Simulation summary

- TiNi3Al2 (P-3m1): r2SCAN with the coupling to phonons γ (r2SCAN, with SOC correction if any) 10.81 mJ/(mol K²)